First-principles data

transition-state theory on r²SCAN+rVV10 with PBEsol's prefactor gives Hf_1 on Ru(10-10) (remark: this method missed its lab check on barriers; the slab's magnetism may be an artefact) a hopping rate per path in the easiest direction at 25 °C of 3.5e+10 s⁻¹ and a hopping rate per path in the easiest direction at 100 °C of 7.6e+10 s⁻¹.

transition-state theory on HSE06//r²SCAN+rVV10 with r²SCAN+rVV10's prefactor gives one Pt adatom on 4H-polytype SiC(0001) with every top Si capped by one H (remark: the same calculation in r2SCAN+rVV10 missed its lab check on barriers; it has partly or wholly broken a bond of the surface) a hopping rate per path in the easiest direction at 25 °C of 5.3e+07 s⁻¹, a hopping rate per path in the easiest direction at 100 °C of 4.5e+08 s⁻¹, a hopping rate per path in the easiest direction at 250 °C of 5e+09 s⁻¹ and a hopping rate per path in the easiest direction at 400 °C of 1.9e+10 s⁻¹.

transition-state theory on r²SCAN+rVV10 gives a single Ni adatom on Au(111) under 3% of biaxial tension (remark: not checked against measurements; functionals disagree on its spin; only a scale, as the barrier is under 3 kT) a hopping rate per path in the easiest direction at 250 °C of 3.2e+11 s⁻¹ and a hopping rate per path in the easiest direction at 400 °C of 5.6e+11 s⁻¹.

transition-state theory on HSE06//r²SCAN+rVV10 gives a single In adatom on bare β-Si3N4(0001) (remark: the same calculation in r2SCAN+rVV10 missed its lab check on barriers; the adatom is metastable, as it's lower once it enters or rearranges the surface; the surface is metastable, as it has a lower form; the prefactor is assumed, and may be tenfold off) a hopping rate per path in the easiest direction at 25 °C of 12 s⁻¹, a hopping rate per path in the easiest direction at 100 °C of 3400 s⁻¹, a hopping rate per path in the easiest direction at 250 °C of 2.3e+06 s⁻¹ and a hopping rate per path in the easiest direction at 400 °C of 9.1e+07 s⁻¹.

transition-state theory on rev-vdW-DF2 with r²SCAN+rVV10's prefactor predicts that a single Sb adatom on uncoated TaC(100) (remark: the same calculation in r2SCAN+rVV10 missed its lab check on barriers) has a hopping rate per path in the easiest direction at 25 °C of 0.00077 s⁻¹, a hopping rate per path in the easiest direction at 100 °C of 0.85 s⁻¹, a hopping rate per path in the easiest direction at 250 °C of 2500 s⁻¹ and a hopping rate per path in the easiest direction at 400 °C of 210000 s⁻¹.

transition-state theory on RPBE with r²SCAN+rVV10's prefactor predicts that Pd_1 on Mg(0001) (remark: the same calculation in r2SCAN+rVV10 missed its lab check on barriers; only a scale, as the barrier is under 3 kT) has a hopping rate per path in the easiest direction at 25 °C of 1.5e+11 s⁻¹, a hopping rate per path in the easiest direction at 100 °C of 2.4e+11 s⁻¹, a hopping rate per path in the easiest direction at 250 °C of 4.3e+11 s⁻¹ and a hopping rate per path in the easiest direction at 400 °C of 5.9e+11 s⁻¹.

transition-state theory on r²SCAN+rVV10 predicts that a single Au adatom on 1L-WS2 (remark: this method missed its lab check on barriers; the prefactor is assumed, and may be tenfold off; only a scale, as the barrier is under 3 kT) has a hopping rate per path in the easiest direction at 250 °C of 1.1e+12 s⁻¹ and a hopping rate per path in the easiest direction at 400 °C of 2.4e+12 s⁻¹.

transition-state theory on HSE06//r²SCAN+rVV10 with r²SCAN+rVV10's prefactor gives a single Ta adatom on uncoated MgO(100) (remark: the same calculation in r2SCAN+rVV10 missed its lab check on barriers; functionals disagree on its spin) a hopping rate per path in the easiest direction at 25 °C of 5.7 s⁻¹, a hopping rate per path in the easiest direction at 100 °C of 1100 s⁻¹, a hopping rate per path in the easiest direction at 250 °C of 430000 s⁻¹ and a hopping rate per path in the easiest direction at 400 °C of 1.2e+07 s⁻¹.